Computed values

iron orthovanadate (P-1) by r²SCAN+U+rVV10 shifted to the HSE06 gap → refractive index at long wavelengths 2.25, electronic permittivity 5.05, refractive index at 589 nm 2.36, birefringence at long wavelengths 0.125, birefringence at 589 nm 0.144, Abbe number 15